Computed values

HSE06 on r²SCAN geometries run on amorphous InGaZnO4 of low density (5.53 g/cm³), In atom (neighbours O at 2.12, 2.14, 2.16, 2.17 and 2.32 Å; nearest metal Zn at 3.07 Å; 5.14 Å from the defect) at an O vacancy holding one H (charge 0; as H on metal; the missing O was bonded to 4 In; nearest metals In at 2.1 Å, In at 2.2 Å, In at 2.6 Å, In at 2.7 Å and Ga at 3.6 Å) (remark: a learned potential made the glass; this form is never the stable one in HSE06) finished: s-orbital spin population in the atom's PAW sphere = 0.001 electrons, on-site p spin magnetisation within the PAW radius = 0.000 electrons, atomic d spin population ρd within the PAW radius = 0.000 electrons